Calculated properties

Task: estimate the r2SCAN+rVV10 result for MgCd2As2 (magnesium cadmium arsenide) [P4_2/nmc, no. 137].
Answer: net magnetic moment 0.0 μB per atom

Task: estimate the HSE06 result for GaAl3N4 (gallium aluminum nitride) [P6_3mc, no. 186].
Answer: net magnetic moment 0.0 μB per atom

Q: What does r2SCAN give for V2CrMnSi (vanadium chromium manganese silicide) [Cm, no. 8]?
A: The net magnetic moment is 0.0 μB per atom.

Q: What does r2SCAN give for Ni12Be7 intermetallic [R-3, no. 148]?
A: The net magnetic moment is 0.1 μB per atom.

Q: What does r2SCAN give for PdAu4Be5 intermetallic [P4/mmm, no. 123]?
A: The net magnetic moment is 0.0 μB per atom.

Task: estimate the r2SCAN+rVV10 result for CsMn3AuTe4 (cesium manganese gold telluride) [Ima2, no. 46].
Answer: net magnetic moment 0.0 μB per atom

Q: What does r2SCAN give for wurtzite cadmium monosulfide?
A: The net magnetic moment is 0.0 μB per atom.

Task: estimate the r2SCAN result for thallium monoselenide (TlSe) [Fm-3m, no. 225].
Answer: net magnetic moment 0.0 μB per atom

Task: estimate the r2SCAN result for PbBi2Si3O9(TeO3) [P2_13, no. 198].
Answer: net magnetic moment 0.0 μB per atom

Task: estimate the r2SCAN+U result for TaMo2B3O12 [I4_1/amd, no. 141].
Answer: net magnetic moment 0.0 μB per atom

Task: estimate the HSE06+D3 result for MgCdCl4 (magnesium cadmium chloride) [P2/m, no. 10].
Answer: net magnetic moment 0.0 μB per atom

Task: estimate the r2SCAN result for Nb19Ge5 (niobium germanide) [P-3, no. 147].
Answer: net magnetic moment 0.0 μB per atom

Task: estimate the r2SCAN result for ErNiZnSi2 (erbium nickel zinc silicide) [P4/nmm, no. 129] (remark: 4f moments left out).
Answer: net magnetic moment 0.0 μB per atom

Q: What does r2SCAN give for Sm3VO7 (samarium vanadium oxide) [P2_1/c, no. 14] (remark: 4f moments left out)?
A: The net magnetic moment is 0.0 μB per atom.

Q: What does rev-vdW-DF2 give for Rb2LiSbF6 [Fm-3m, no. 225]?
A: The net magnetic moment is 0.0 μB per atom.

Q: What does r2SCAN give for sodium carbodiimide (Na2CN2) [Pa-3, no. 205]?
A: The net magnetic moment is 0.0 μB per atom.

Task: estimate the HSE06 result for magnesium carbodiimide (MgCN2) [R-3m, no. 166].
Answer: net magnetic moment 0.0 μB per atom

Task: estimate the PBEsol result for Sn4As3Se [I4/mmm, no. 139].
Answer: net magnetic moment 0.0 μB per atom

Task: estimate the SCAN result for Tl2Nb2O7 (thallium niobium oxide) [Imma, no. 74].
Answer: net magnetic moment 0.0 μB per atom

Task: estimate the r2SCAN+rVV10 result for Sr15LaBi12Br4 (strontium lanthanum bismuth bromide) [P2, no. 3] (remark: the magnetic order is undecided).
Answer: net magnetic moment 0.0 μB per atom

Q: What does r2SCAN+rVV10 give for HgCdSb2 [P212121]?
A: The net magnetic moment is 0.0 μB per atom.

Q: What does r2SCAN+U give for Cs2AgNiO4 [Amm2]?
A: The net magnetic moment is 0.0 μB per atom.

Task: estimate the r2SCAN result for WSI [F-43m, no. 216].
Answer: net magnetic moment 0.0 μB per atom

Q: What does r2SCAN give for Ti5Fe7Sb4 [P-43m]?
A: The net magnetic moment is 0.2 μB per atom.

Q: What does r2SCAN+rVV10 give for CdPtTe2Cl2 [P-3m1, no. 164]?
A: The net magnetic moment is 0.0 μB per atom.

Task: estimate the r2SCAN result for KNa2AlF6 (potassium sodium aluminum fluoride) [R3, no. 146].
Answer: net magnetic moment 0.0 μB per atom

Task: estimate the r2SCAN result for ZnGa4N5 [I-4].
Answer: net magnetic moment 0.0 μB per atom

Q: What does r2SCAN give for Ba4TiTa3O12 [P4/mmm]?
A: The net magnetic moment is 0.0 μB per atom.

Q: What does r2SCAN+rVV10 give for ThNi2Sn2 intermetallic [P4/nmm, no. 129]?
A: The net magnetic moment is 0.0 μB per atom.

Q: What does r2SCAN+rVV10 give for CsRb4SnP3 (cesium rubidium tin phosphide) [P2_1/c, no. 14]?
A: The net magnetic moment is 0.0 μB per atom.

Task: estimate the r2SCAN result for orthorhombic stannous selenide [Pnma, no. 62].
Answer: net magnetic moment 0.0 μB per atom

Task: estimate the r2SCAN result for RbNa3Ta2W2O12 [R-3m].
Answer: net magnetic moment 0.0 μB per atom